Computed values

r2SCAN run on AlTaO4 (space group Pbcn) finished: modulus of elasticity in shear = 143 GPa, Young modulus = 363 GPa
r2SCAN run on Al4Fe3Mn2 (space group I4/mmm) finished: modulus of elasticity in shear = 67 GPa, Young modulus = 165 GPa